According to transition-state theory on rev-vdW-DF2//r2SCAN+rVV10 (no better than guessing on published processes), the initial uptake of HfCl4 after the inhibitor bis(dimethylamino)dimethylsilane (100 Pa; a full layer wherever it stays) on pristine Cu(111) compared to a-HfO2 with a surface OH density of 6.7 per nm² (at 10 Pa precursor) (remark: this method missed its lab check on sticking probabilities; first steps on ideal surfaces, not a film's selectivity; one patch of a glass that a learned potential made; the limits are for a further step that takes 1 s or no time; this approach missed its lab check on selectivity; uptake on HfO2 may be too high) has a lower bound on the base-10 logarithm of the uptake rate on Cu(111) relative to HfO2 at 150 °C of -8.8, a lower bound on the base-10 logarithm of the uptake rate on Cu(111) relative to HfO2 at 250 °C of -10.2, a lower bound on the base-10 logarithm of the uptake rate on Cu(111) relative to HfO2 at 350 °C of -11.1, an upper limit of the common logarithm of the uptake rate on Cu(111) divided by that on HfO2, 150 °C of 0.0, an upper limit of the common logarithm of the uptake rate on Cu(111) divided by that on HfO2, 250 °C of 1.9 and an upper limit of the common logarithm of the uptake rate on Cu(111) divided by that on HfO2, 350 °C of 2.4.